Calculated properties

Crystal & Space group & System & Functional & Remark & Result & lab value \\
\hline
CdPbSSe & P-6m2 & - & rVV10 & - & lowest optical phonon at the zone centre (negative if imaginary) 28.03 cm⁻¹ & - \\
3C-SiC & - & +3% (111) biaxial strain & r2SCAN meta-GGA & - & calculated smallest direct gap 4.743 eV & unstrained SiC (3C, F-43m): smallest direct gap 6.0 eV (298 K) \\
Ti$_{3}$Ru$_{2}$CoAl$_{3}$ & P$\bar{6}$2m & - & r2SCAN meta-GGA & - & formation energy -0.57 eV/atom & - \\
TiAl3-type Pd$_{3}$In & I4/mmm & under 7.5 GPa & optB88-vdW & - & volume 15.8 Å³/atom & - \\
Ga4AlN4As & R3m & - & PET-OMAD-S (machine-learned potential) & - & bulk modulus 140 GPa & - \\
P2OS2 & Cmc21 & - & HSE06+D3(BJ) & without LO-TO splitting & highest zone-center phonon frequency 1191 cm-1 & - \\
VWRhPt & Pmmm & - & DFT-LDA & - & density of states within about 0.2 eV of the Fermi level 0.542 states/eV per atom; mean Fermi velocity 5.937 10⁵ m/s & - \\
LiCaCoH$_{6}$ & F$\bar{4}$3m & - & PBEsol+DMFT & - & calculated band gap 2.11 eV & - \\
Cs$_{2}$Sr$_{2}$PAs & P4mm & - & mTASK & - & mean electron effective mass 0.76 m_e & - \\
Nb$_{2}$TiSiC$_{4}$ & P3m1 & +0.8% strain applied along the [11$\bar{2}$0] axis & DFT (PBEsol) & - & density of states within about 0.2 eV of the Fermi level 0.395 states/eV per atom; energy relative to the unstrained cell 0.289 meV/atom; uniaxial stress, positive in tension 1.001 GPa & - \\
BeTe & F$\bar{4}$3m & - & HSE12s & - & calculated smallest direct gap 4.498 eV & smallest direct gap 4.1 eV (298 K) \\
BaRuSb & P4/nmm & - & AM05 & - & volume 27.2 Å³/atom & - \\